{"formula": "rutile hafnium(IV) oxide", "sg": "P42/mnm", "xc": "revPBE", "remark": "doubtful: it includes the strain energy of another functional's geometry", "total energy with respect to the P21/c structure [meV/atom]": 7.49}